- amorphous phase of InGaZnO₄ (3 K/ps quench), O atom (bonded to 2 In and 1 Ga; 2.49 Å from the defect) at an O vacancy holding two H (charge +2; as one H on metal and a hydroxyl; the missing O was bonded to 3 In and 1 Zn; nearest metals In at 2.1 Å, In at 2.1 Å, In at 2.6 Å, Zn at 2.7 Å and Ga at 3.2 Å): DFT-r2SCAN (remark: not checked against measurements; a learned potential made the glass; without the cell's charged background, about 0.2 eV higher per unit of positive charge; with the core hole its sign may differ) O 1s binding energy shift without final-state effects, relative to the O average in the defect-free film -0.07 eV, initial-state O 1s core-level binding energy shift relative to the same atom in the defect-free structure 0.54 eV